First-principles data

An O atom (neighbours Ga at 1.87 Å (which has 5 O), Ga at 1.92 Å (5 O), Ga at 2.06 Å (5 O), Ga at 2.14 Å (5 O)) in amorphous InGaZnO_x (In/Ga/Zn molar ratio 2/3/1) (defect-free, melt-quenched sample 3, broadened by 1 eV, energy scale aligned to the experimental peak of ZnO) was studied in r²SCAN with half a core hole (remark: such values missed their lab check; a learned potential made the glass), where its O K-edge onset energy (σ = 0.25 Mb) equals 533.46 eV, its center of gravity of the O K-edge absorption from 528 to 548 eV equals 539.60 eV, its O K-edge NEXAFS peak position (1st of 3) equals 535.4 eV, its O K-edge XAS peak position (peak 2 of 3) equals 538.3 eV and its photon energy at the 3rd of 3 O K-edge absorption maxima equals 541.4 eV. An O atom (neighbours Zn at 1.97 Å (which has 4 O), In at 2.07 Å (5 O), Zn at 2.07 Å (4 O), In at 2.20 Å (5 O)) in a-InGaZnO₄ model prepared by cooling at 270 K/ps (defect-free, melt-quenched sample 5, broadened by 1 eV, energy scale aligned to the experimental peak of ZnO) was studied in r²SCAN with a full core hole (remark: such values missed their lab check; a learned potential made the glass), where its O K-edge onset energy (σ = 0.25 Mb) equals 531.90 eV, its center of gravity of the O K-edge absorption from 528 to 548 eV equals 538.40 eV, its O K-edge NEXAFS peak position (1st of 3) equals 533.6 eV, its O K-edge XAS peak position (peak 2 of 3) equals 536.5 eV and its photon energy at the 3rd of 3 O K-edge absorption maxima equals 543.7 eV. An O atom (neighbours Ga at 1.84 Å (which has 4 O), Ga at 1.86 Å (4 O), Ga at 2.16 Å (5 O), Zn at 2.29 Å (5 O)) in a-GaZnO (Ga:Zn = 5:1) (defect-free, melt-quenched sample 2, broadened by 1 eV, energy scale aligned to the experimental peak of ZnO) was studied in r²SCAN with half a core hole (remark: such values missed their lab check; a learned potential made the glass), where its O K-edge onset energy (σ = 0.25 Mb) equals 533.03 eV, its center of gravity of the O K-edge absorption from 528 to 548 eV equals 539.01 eV, its O K-edge NEXAFS peak position (1st of 2) equals 535.8 eV and its O K-edge XAS peak position (peak 2 of 2) equals 537.0 eV. Within r²SCAN with a full core hole, an O atom (neighbours Zn at 1.97 Å (which has 4 O), Zn at 1.98 Å (4 O), In at 2.10 Å (6 O), In at 2.27 Å (6 O)) in a-InZnO (In:Zn = 1:2) (defect-free, melt-quenched sample 5, broadened by 1 eV, energy scale aligned to the experimental peak of ZnO) (remark: such values missed their lab check; a learned potential made the glass) is found to have an O K-edge onset energy (σ = 0.25 Mb) of 532.05 eV, a center of gravity of the O K-edge absorption from 528 to 548 eV of 538.42 eV, an O K-edge NEXAFS peak position (1st of 4) of 533.6 eV, an O K-edge XAS peak position (peak 2 of 4) of 536.9 eV, a photon energy at the 3rd of 4 O K-edge absorption maxima of 538.3 eV and a 4th peak energy in O K-XANES (of 4 peaks) of 542.8 eV. An O atom (neighbours Zn at 1.83 Å (which has 4 O), Zn at 1.86 Å (4 O), Zn at 1.91 Å (4 O); 2.74 Å from the defect) at an O vacancy (charge +2; the missing O was bonded to 1 Ga and 2 Zn; nearest metals Ga at 2.4 Å, Zn at 2.7 Å, Zn at 2.7 Å, Zn at 2.7 Å and Zn at 2.8 Å) in amorphous Ga-Zn oxide (Ga:Zn = 1:5) (1 eV broadening, energy scale calibrated to ZnO's measured peak) was studied in LAK with a full core hole on r²SCAN geometries (remark: such values missed their lab check; a learned potential made the glass), where its O K-edge onset energy (σ = 0.25 Mb) equals 531.52 eV, its center of gravity of the O K-edge absorption from 528 to 548 eV equals 538.67 eV, its O K-edge NEXAFS peak position (1st of 2) equals 536.4 eV and its O K-edge XAS peak position (peak 2 of 2) equals 546.5 eV. Within r²SCAN with a full core hole, an O atom (neighbours In at 2.09 Å (which has 6 O), In at 2.12 Å (6 O), In at 2.16 Å (6 O)) in amorphous In-Ga oxide (In:Ga = 2:1) (defect-free, quenched sample 3, 1 eV broadening, energy scale calibrated to ZnO's measured peak) (remark: such values missed their lab check; a learned potential made the glass) is found to have an O K-edge onset energy (σ = 0.25 Mb) of 531.23 eV, a center of gravity of the O K-edge absorption from 528 to 548 eV of 538.30 eV, an O K-edge NEXAFS peak position (1st of 3) of 533.0 eV, an O K-edge XAS peak position (peak 2 of 3) of 537.2 eV and a photon energy at the 3rd of 3 O K-edge absorption maxima of 539.1 eV. An O atom (neighbours Zn at 1.98 Å (which has 4 O), In at 2.07 Å (6 O), In at 2.25 Å (6 O)) in a-InZnO (In:Zn = 2:1) (defect-free, melt-quenched sample 7, broadened by 1 eV, energy scale aligned to the experimental peak of ZnO) was studied in r²SCAN with a full core hole (remark: such values missed their lab check; a learned potential made the glass), where its O K-edge onset energy (σ = 0.25 Mb) equals 531.14 eV, its center of gravity of the O K-edge absorption from 528 to 548 eV equals 537.98 eV, its O K-edge NEXAFS peak position (1st of 3) equals 532.9 eV, its O K-edge XAS peak position (peak 2 of 3) equals 535.5 eV and its photon energy at the 3rd of 3 O K-edge absorption maxima equals 537.0 eV. Within LAK with a full core hole on r²SCAN geometries, the O atom (of those within 4 Å) whose 1s level changes most at an O vacancy (charge 0) in a-InGaO (In:Ga = 1:5) (remark: such values missed their lab check; a learned potential made the glass; some sites include a lasting rearrangement of the glass) is found to have an O K-edge absorption onset averaged over the 11 sites bonded to 1 In and 2 Ga (0.25 Mb threshold, 1 eV broadening, calibrated to the measured ZnO peak) of 532.02 eV, a centroid of the O K-edge X-ray absorption spectrum between 528 and 548 eV, broadened by 1 eV, aligned to the experimental peak of ZnO and averaged over 32 sites of 538.74 eV, a centre of gravity of the oxygen K-edge X-ray absorption from 528 to 548 eV, with 1 eV broadening and the energy scale set by the measured ZnO peak, smallest of 32 site values of 538.15 eV, a normalized first moment of the O K-edge XAS over 528–548 eV (1 eV broadening, energy axis aligned to the experimental ZnO peak, highest of 32 sites) of 539.28 eV, a 1-standard-deviation spread in the center of gravity of the O K-edge absorption spectrum over 32 sites of 0.25 eV and an E_centroid (O K-edge XAS, 528–548 eV, 1 eV broadening, calibrated to expt. ZnO peak, avg. of the 4 sites bonded to 2 Ga) of 538.70 eV. Within r²SCAN with half a core hole, an O atom (neighbours Zn at 2.03 Å (which has 5 O), In at 2.06 Å (5 O), In at 2.14 Å (5 O), In at 2.34 Å (6 O)) in amorphous InGaZnO_x (In/Ga/Zn molar ratio 5/1/6) (defect-free, melt-quenched sample 5, broadened by 1 eV, energy scale aligned to the experimental peak of ZnO) (remark: such values missed their lab check; a learned potential made the glass) is found to have an O K-edge onset energy (σ = 0.25 Mb) of 531.66 eV, a center of gravity of the O K-edge absorption from 528 to 548 eV of 538.43 eV, an O K-edge NEXAFS peak position (1st of 2) of 534.2 eV and an O K-edge XAS peak position (peak 2 of 2) of 538.9 eV. An O atom (neighbours Zn at 1.94 Å (which has 4 O), Zn at 1.99 Å (4 O), Zn at 2.10 Å (5 O), In at 2.15 Å (6 O); 3.1 Å from the defect) at an O vacancy (charge +2; the missing O was bonded to 4 Zn; nearest metals Zn at 2.2 Å, Zn at 2.2 Å, Zn at 2.3 Å, Zn at 2.6 Å and In at 2.9 Å) in a-InZnO (In:Zn = 1:5) (broadening of 1 eV, energy axis shifted so the ZnO peak matches experiment) was studied in LAK with a full core hole on r²SCAN geometries (remark: such values missed their lab check; a learned potential made the glass), where its O K-edge onset energy (σ = 0.25 Mb) equals 531.72 eV, its center of gravity of the O K-edge absorption from 528 to 548 eV equals 538.51 eV, its O K-edge NEXAFS peak position (1st of 2) equals 534.3 eV and its O K-edge XAS peak position (peak 2 of 2) equals 539.5 eV. The mean spectrum of 8 random O atoms in amorphous InGaZnO_x (In/Ga/Zn molar ratio 2/2/1) (defect-free, melt-quenched sample 6, broadened by 1 eV, energy scale aligned to the experimental peak of ZnO) was studied in r²SCAN with a full core hole (remark: such values missed their lab check; a learned potential made the glass), where its O K-edge onset energy (σ = 0.25 Mb) equals 531.92 eV, its center of gravity of the O K-edge absorption from 528 to 548 eV equals 538.57 eV, its O K-edge NEXAFS peak position (1st of 2) equals 534.0 eV and its O K-edge XAS peak position (peak 2 of 2) equals 538.1 eV. An O atom (neighbours Ga at 1.94 Å (which has 4 O), Zn at 2.06 Å (4 O), In at 2.20 Å (5 O), In at 2.40 Å (5 O); 2.63 Å from the defect) at an O vacancy (charge +2; the missing O was bonded to 3 In; nearest metals In at 2.2 Å, In at 2.5 Å, In at 3.1 Å, Ga at 3.5 Å and In at 3.5 Å) in amorphous InGaZnO_x (In/Ga/Zn molar ratio 3/1/1) (broadening of 1 eV, energy axis shifted so the ZnO peak matches experiment) was studied in r²SCAN with half a core hole (remark: such values missed their lab check; a learned potential made the glass), where its O K-edge onset energy (σ = 0.25 Mb) equals 531.06 eV, its center of gravity of the O K-edge absorption from 528 to 548 eV equals 538.36 eV, its O K-edge NEXAFS peak position (1st of 2) equals 534.1 eV and its O K-edge XAS peak position (peak 2 of 2) equals 538.3 eV.